Calculations on CoSb2-type IrN₂ (uniaxial strain ∥ [010]: -1%) with HSE12s yield a calculated band gap Eg of 1.01 eV.